When gold at an interstitial site (Au_i) in monoclinic HfO2 (lowest-energy structure taken separately for each charge) is calculated with r²SCAN (remark: not checked against measurements), the P_min (q = +1, EF at VBM), lowest principal value of the elastic dipole tensor Pij (P > 0 for expansion) is 10.9 eV, the intermediate principal component of the defect elastic dipole in charge state +1, Fermi energy at the valence-band maximum, positive for a defect that expands the host is 14.2 eV and the highest elastic dipole principal value for the defect with charge +1, Fermi level at the top of the valence band (expansion positive) is 22.8 eV. We ran PBEsol ΔSCF on HSE06 geometries on a Hf atom (bonded to 6 O at 1.97 to 2.30 Å; 2.1 Å from the defect's centre; 4.0 Å into the orthorhombic Hf0.5Zr0.5O2 from the interface) at an O vacancy (charge 0; 5.7 Å into the orthorhombic Hf0.5Zr0.5O2 from the interface) in a stack of orthorhombic-phase (100) Hf0.5Zr0.5O2 on top of a-SiO2 (remark: atoms' shifts narrowly missed their lab check; one small model of the interface; the alloy is an ordered stand-in; the frozen core made Hf's shifts 21% too large in test molecules) and found that its core-level Hf 4f binding-energy shift (relative to the mean line inside the orthorhombic Hf0.5Zr0.5O2 without the defect) is -0.65 eV, its initial-state part of the Hf 4f shift (relative to the mean line inside the orthorhombic Hf0.5Zr0.5O2 without the defect) is -0.35 eV and its Hf 4f ΔBE, final-state part (ref. mean line inside defect-free o-Hf0.5Zr0.5O2) is -0.30 eV. When a gallium atom occupying a silicon lattice site paired with a sulfur atom occupying an oxygen lattice site (GaSi–SO) in alpha-quartz SiO2 (charge +1, atom: S with 1 O at 1.65 Å, 1 Si at 2.25 Å and 1 Ga at 2.34 Å, part of the defect) is calculated with r²SCAN, the ground-state partial charge on sulfur from Bader analysis is 0.03 e. We ran r2SCAN on r2SCAN+rVV10 geometries on one H2 molecule in Al2SiO5 (amorphous) (passing through a ring of 3 Al, 3 Si and 6 O at one periodic cell's bottleneck, centred 1.74 Å from the nearest atom of the undisturbed structure, closest contact 2.06 Å between H of the gas and O of the glass) (remark: not checked against measurements; a learned potential made the glass) and found that its permeation barrier (highest point on the lowest-barrier path through the glass, relative to the free gas) is 0.98 eV and its diffusion activation energy ED (maximum along the most favourable pathway through the glass, measured from the most stable site) is 0.93 eV. When an O atom (bonded to 2 In, 1 Ga and 1 Zn; 3.28 Å from the defect) at an O vacancy (charge +2; the missing O was bonded to 2 In and 2 Ga; nearest metals In at 2.2 Å, Ga at 2.2 Å, Ga at 2.3 Å, In at 2.4 Å and In at 3.0 Å) in In-Ga-Zn oxide (amorphous, 3:2:1 metal atomic ratio) is calculated with r²SCAN (remark: such values missed their lab check; a learned potential made the glass; includes a lasting rearrangement of the glass; the sign means little, as η is near 1), the ¹⁷O quadrupolar coupling constant C_Q is 2.29 MHz and the electric-field-gradient (EFG) asymmetry η is 0.99. When the reaction CHCHCCH* + O* → CHCCHC* + OH* on Ru(10-15) is calculated with harmonic transition-state theory on optB88-vdW//rev-vdW-DF2 (remark: the same calculation in rev-vdW-DF2 missed its lab check on barriers), the base-10 logarithm of the per-site forward rate constant in s⁻¹ at 200 °C and unit coverages is -0.3, the base-10 logarithm of the per-site forward rate constant in s⁻¹ at 300 °C and unit coverages is 2.0, the base-10 logarithm of the per-site forward rate constant in s⁻¹ at 400 °C and unit coverages is 3.7 and the 300 °C reverse rate constant per site at unit coverages, log10(k/s⁻¹) is 3.5. We ran RPBE//rev-vdW-DF2 on the dissociation of adsorbed BF2 into adsorbed BF and F on Mo(111) (remark: not checked against measurements) and found that its reaction energy at infinite separation of the adsorbed species is -0.49 eV. We ran PBEsol + Boltzmann transport with a constant mean free path on potarite (PdHg) [P4/mmm] (r2SCAN structure) (remark: the same calculation in r2SCAN missed its lab check) and found that its ordinary RH at 295 K (H ∥ a, low-field limit, negative if electron-like) is -0.417 ×10⁻¹⁰ m³/C, its low-field ordinary Hall coefficient RH at 295 K for B ∥ c is 0.660 ×10⁻¹⁰ m³/C and its low-field ordinary Hall constant at 295 K, averaged over field directions (positive if hole-like) is -0.058 ×10⁻¹⁰ m³/C. We ran HSE06 on r2SCAN geometries on a Zn atom (bonded to 4 O at 1.91 to 2.05 Å) in amorphous In-Zn oxide (In:Zn = 1:3) (defect-free, quenched sample 2) (remark: such values missed their lab check; a learned potential made the glass) and found that its nuclear quadrupole coupling constant C_Q of ⁶⁷Zn is -20.1 MHz. When an isolated pair of neutral Cu and Pt atoms (lowest electronic state found) is calculated with scalar-relativistic r2SCAN, the E_HOMO at R = 0.35 Å is -1.77 eV, the E_HOMO at R = 0.4 Å is -1.90 eV, the E_HOMO at R = 0.45 Å is -2.43 eV, the E_HOMO at R = 0.5 Å is -3.87 eV, the E_HOMO at R = 0.6 Å is -5.72 eV and the E_HOMO at R = 0.7 Å is -5.45 eV. We ran ωB97X-D3(BJ) on the reactant complex of the gas-phase reaction MoH2Cp2 + Si(O)(OSiH3)2 → MoH(OSiH(OSiH3)2)Cp2 (singlet; second reactant: a molecular model of a silanone, which is an Si=O; surface modeled: silica) and found that its Mo–H separation for the bond that undergoes scission in the reaction is 1.69 angstrom, its molybdenum-hydrogen bond order from Mayer analysis for the bond that the reaction breaks is 0.65, its r_Mo–O (bond formed during the reaction) is 3.47 angstrom, its molybdenum-oxygen bond order from Mayer analysis for the bond that the reaction forms is 0.03, its r_Si–H (bond formed during the reaction) is 1.86 angstrom and its silicon-hydrogen bond order from Mayer analysis for the bond that the reaction forms is 0.24. When the initial uptake of HfCl4 after the inhibitor bis(dimethylamino)dimethylsilane (100 Pa; a full layer wherever it stays) on bare Mo(110) versus amorphous SiO2 with 4.1 OH per nm² (precursor at 10 Pa) is calculated with transition-state theory on rev-vdW-DF2//r2SCAN+rVV10 (no better than guessing on published processes) (remark: this method missed its lab check on sticking probabilities; first steps on ideal surfaces, not a film's selectivity; one patch of a glass that a learned potential made; the slab has a lower form; this approach missed its lab check on selectivity; uptake on Mo(110) is rough; uptake on SiO2 is rough), the log10 of the ratio of the uptake rate on Mo(110) to that on SiO2 at 150 °C is -6.6 and the log10 of the ratio of the uptake rate on Mo(110) to that on SiO2 at 250 °C is -5.1.